Simulation summary

## monoclinic hafnium(IV) oxide, carbon dopant on an oxygen site (CO), O site with Hf coordination number 3 and average bond distance 2.08 Å, supercell moment 0 μB for charge +4, 1 μB for charge +3, metastable atomic arrangement for charge +3
DD-r2SCAN results
remark: it has rearranged away from the named sites; the host also self-traps holes; such values missed their lab check
vertical emission energy for radiative hole capture at charge state +3: 1.73 eV
vertical excitation energy from the VBM to the defect level, initial charge state +4: 4.56 eV